First-principles data

Compound & Space group & System & Theory & Remark & Result \\
\hline
dissociative attachment process e + ReO3H → O + ReO2H⁻ in the gas phase & - & - & r2SCAN-D4//ωB97X-D3(BJ) & not checked against measurements & 0 K thermochemical threshold energy 4.60 eV \\
Ti2AlN & P63/mmc & Si_N & RPBE on r2SCAN geometries & not checked against measurements & E_sol(Si) vs. bulk Si and N2 4.99 eV \\
alpha-quartz SiO2 & P3221 & Zr on Si's site next to a vacancy of Si, charge -1, spin 1/2, about C1 symmetry, nucleus: Si with 4 O at 1.61 to 1.62 Å, 4.15 Å from the atom with the most spin & PBEsol on HSE06 geometries & the isotropic part lacks core polarization & isotropic ²⁹Si hyperfine parameter A_iso -1.16 MHz; anisotropic ²⁹Si hyperfine constant b (A∥ = a + 2b) -0.28 MHz \\
dissociative ionization of gaseous Nb(SH)5 by electron impact to give Nb(SH)4 + SH⁺ + 2 e⁻ & - & - & r2SCAN-D4//ωB97X-D3(BJ) & not checked against measurements & 0 K thermochemical threshold energy 12.43 eV \\